Calculated properties

| crystal | space group | method | result |
|---|---|---|---|
| NaY₇Si₈ (sodium yttrium silicide) | Pmmn | DFT (r2SCAN) | density 4.12 g/cm³; energy above competing phases 9 meV/atom; cohesive energy 5.00 eV/atom; states at Fermi level 0.45 per eV per atom |
| Zr₃Ta₆C₇ (zirconium tantalum carbide) | P-31m | DFT (r2SCAN) | density 11.57 g/cm³; cohesive energy 8.18 eV/atom; states at Fermi level 0.40 per eV per atom |
| Mg₂ZrTiN₄ (magnesium zirconium titanium nitride) | P2/m | r²SCAN+rVV10 | density 4.78 g/cm³; energy above competing phases 39 meV/atom; cohesive energy 5.83 eV/atom |
| Co4GeP3 | P21/m | DFT (r2SCAN) | density 7.16 g/cm³; energy above competing phases 7 meV/atom; cohesive energy 4.55 eV/atom; states at Fermi level 0.31 per eV per atom |
| BaAl₄O₇ (barium aluminum oxide) | Pnma | DFT (r2SCAN) | density 3.66 g/cm³; energy above competing phases 40 meV/atom; cohesive energy 6.31 eV/atom |
| ordered MgSe₀.₇₅S₀.₂₅ | I-42m | r²SCAN+rVV10 | density 3.03 g/cm³; energy above competing phases 36 meV/atom; cohesive energy 3.80 eV/atom |
| Ti₃Pt₇Cu₄ intermetallic | Cmmm | DFT (r2SCAN) | density 14.83 g/cm³; energy above competing phases 94 meV/atom; cohesive energy 5.60 eV/atom; states at Fermi level 0.32 per eV per atom |
| Ni₂BiTe (nickel bismuth telluride) | P4mm | DFT (r2SCAN) | density 8.90 g/cm³; cohesive energy 3.46 eV/atom; states at Fermi level 0.845 per eV per atom |
| Ca2TeSe | R-3m | r²SCAN+rVV10 | density 4.14 g/cm³; energy above competing phases 21 meV/atom; cohesive energy 4.52 eV/atom |
| Ni3Pt2Ga10 | P4/mbm | DFT (r2SCAN) | density 8.93 g/cm³; cohesive energy 4.01 eV/atom; states at Fermi level 0.29 per eV per atom |
| La₂Ir intermetallic | P4₂/mnm | DFT (r2SCAN) | density 7.70 g/cm³; energy above competing phases 6 meV/atom; cohesive energy 5.67 eV/atom; states at Fermi level 0.76 per eV per atom |
| Sr3SnI2 | Immm | r²SCAN+rVV10 | density 4.42 g/cm³; energy above competing phases 14 meV/atom; cohesive energy 3.38 eV/atom |